Calculations on a wurtzite-structured Al$_{0.67}$Sc$_{0.33}$N(0001) thin film with nitrogen-terminated WN(0001) top and bottom electrodes shorted together (8 cation planes thick, ordered alloy with zigzag chains of the rarer cation, NiAs-type WN strained to fit the film, abrupt single-domain model, at the interface that the polarization points away from) with r2SCAN+rVV10 (remark: not checked against measurements; an electrode reconstructed) yield a density of atomic contacts across the interface between film-side Sc and electrode-side W of 10.9 per nm², a shortest contact distance between film Sc and electrode W atoms of 3.64 angstrom and a mean contact distance d(Sc_film–W_electrode) of 3.72 angstrom.